Computed values

compound, system, functional, remark, result
HF on Al-terminated θ-CuAl2(001) with 10.9 preadsorbed F atoms per nm², surface cell area 1.46 nm², rev-vdW-DF2, the surface itself rearranges; the layer rearranges into a lower form than its reference; the layer has a lower arrangement that the search missed; the search may have missed a lower arrangement of the layer; may include a further rebuilding of the surface, shortest F–Al bond length between adsorbate and surface 1.91 angstrom; intra-adsorbate F–H bond length 1.06 angstrom
atomic H adsorbed on Ni-terminated δ-Ni2Si(100) (axes b < a < c), surface cell area 1.05 nm², r2SCAN+rVV10//rev-vdW-DF2, not checked against measurements, "E_f per adsorbate at 1.0 nm⁻² (average, referenced to H2(g)) -0.34 eV; E_f per adsorbate at 3.8 nm⁻² (average, referenced to H2(g)) -0.39 eV; E_f per adsorbate at 7.6 nm⁻² (average, referenced to H2(g)) -0.33 eV; E_f per adsorbate at 11.5 nm⁻² (average, referenced to H2(g)) -0.30 eV; E_f per adsorbate at 13.4 nm⁻² (average, referenced to H2(g)) -0.26 eV"
gaseous Fe(NO)2⁻, "doublet, anion of: dinitrosyliron", ωB97X-D3(BJ), a species has a lower electronic state than the one used; the ion may have a lower form, Hirshfeld charge q(Fe) -0.07 e; least positive Hirshfeld charge on one nitrosyl ligand -0.48 e; most positive Hirshfeld charge on one nitrosyl ligand -0.45 e; spin population (Hirshfeld) of the iron atom 2.43; lowest Hirshfeld spin population on one nitrosyl ligand -1.48; highest Hirshfeld spin population on one nitrosyl ligand 0.05
single Ru dopant replacing a host atom 2.1 Å under the Cu(111) surface, -, r2SCAN+rVV10 on rescaled rev-vdW-DF2 geometries, the same calculation in rev-vdW-DF2 missed its lab check on pure metals, "substitutional formation energy E_form (Ru supplied by solid ruthenium, Cu removed to solid copper) 1.18 eV; energy change on moving the impurity to this site from an equivalent site 4.1 Å below the surface 0.18 eV"